We ran transition-state theory on r²SCAN+rVV10 on Al/Al(2 ML)/Ru(0001) (single adatom, pseudomorphic film) (remark: not checked against measurements; the adatom is metastable, as it's lower once it enters or rearranges the surface; the added element's arrangement is assumed; only a scale, as the barrier is under 3 kT) and found that its Γ_hop per path in the easiest direction at 250 °C is 4.3e+11 s⁻¹ and its Γ_hop per path in the easiest direction at 400 °C is 6.9e+11 s⁻¹. We ran transition-state theory on RPBE with r²SCAN+rVV10's prefactor on an individual S atom on the (111) surface of Cu (remark: the same calculation in r2SCAN+rVV10 missed its lab check on barriers; only a scale, as the barrier is under 3 kT) and found that its Γ_hop per path in the easiest direction at 400 °C is 2.3e+11 s⁻¹. When an individual Ag atom on the (0001) surface of Co is calculated with transition-state theory on r²SCAN+rVV10 with RPBE's prefactor (remark: this method missed its lab check on barriers; only a scale, as the barrier is under 3 kT), the Γ_hop per path in the easiest direction at 25 °C is 2e+11 s⁻¹, the Γ_hop per path in the easiest direction at 100 °C is 2.7e+11 s⁻¹, the Γ_hop per path in the easiest direction at 250 °C is 3.9e+11 s⁻¹ and the Γ_hop per path in the easiest direction at 400 °C is 4.7e+11 s⁻¹. When an individual Cr atom on the (111) surface of Ir is calculated with transition-state theory on r²SCAN+rVV10 (remark: this method missed its lab check on barriers; only a scale, as the barrier is under 3 kT), the Γ_hop per path in the easiest direction at 400 °C is 1.3e+11 s⁻¹. When a single Pt adatom on Ta(110) is calculated with transition-state theory on RPBE with r²SCAN+rVV10's prefactor (remark: the same calculation in r2SCAN+rVV10 missed its lab check on barriers), the Γ_hop per path in the easiest direction at 25 °C is 52 s⁻¹, the Γ_hop per path in the easiest direction at 100 °C is 6200 s⁻¹, the Γ_hop per path in the easiest direction at 250 °C is 1.4e+06 s⁻¹ and the Γ_hop per path in the easiest direction at 400 °C is 2.9e+07 s⁻¹. We ran transition-state theory on RPBE with r²SCAN+rVV10's prefactor on a single Cu adatom on W(110) with Mo in a quarter of its top layer (remark: not checked against measurements; the added element's arrangement is assumed) and found that its Γ_hop per path in the easiest direction at 25 °C is 6.6e+06 s⁻¹, its Γ_hop per path in the easiest direction at 100 °C is 8.1e+07 s⁻¹, its Γ_hop per path in the easiest direction at 250 °C is 1.4e+09 s⁻¹ and its Γ_hop per path in the easiest direction at 400 °C is 6.9e+09 s⁻¹. When an individual W atom on the (100) surface of Mo is calculated with transition-state theory on PBEsol (remark: the same calculation in r2SCAN+rVV10 missed its lab check on barriers), the Γ_hop per path in the easiest direction at 25 °C is 1.4e-28 s⁻¹, the Γ_hop per path in the easiest direction at 100 °C is 1.8e-20 s⁻¹, the Γ_hop per path in the easiest direction at 250 °C is 3e-11 s⁻¹ and the Γ_hop per path in the easiest direction at 400 °C is 4e-06 s⁻¹.